Computed values

LaZn2Ga (space group P63/mmc) was studied in r2SCAN, where its real part of the dielectric function at 633 nm equals -8.4 and its imaginary permittivity ε″ at 633 nm equals 23.
Within r2SCAN, hexagonal lanthanum nickel phosphide (LaNiP) (space group P6_3/mmc) is found to have an imaginary part of the dielectric constant due to interband transitions at 3 eV of 9.6 and an imaginary part of the dielectric constant due to interband transitions at 5 eV of 6.5.